Computed values

crystal, system, method, remark, result
corundum-type Mg4O9Ta2, "Li dopant on a Mg site, 4d position, fractional coordinates 1/3, 2/3, 0.31", HSE06, further charges may be stable, ε(+/-) − Ev 0.91 eV; Ec − ε(+/-) 5.13 eV
2H-AlN, Ti–Zn complex (Ti_Al–Zn_Al), r²SCAN, -, Eb (positive if bound) for (Ti_Al–Zn_Al)^• formed from Ti_Al^• + Zn_Al^× 0.19 eV; Eb (positive if bound) for (Ti_Al–Zn_Al)^× formed from Ti_Al^• + Zn_Al′ 0.68 eV; Eb (positive if bound) for (Ti_Al–Zn_Al)′ formed from Ti_Al^× + Zn_Al′ 0.15 eV